DFT results

Task: estimate the r2SCAN+rVV10 result for BSF in Pca2₁ (no spin).
Answer: volume 13.8 Å³/atom

Q: What does PBEsol give for LaNi₂Rh₅B₂ in Cmmm?
A: The volume is 12.8 Å³/atom.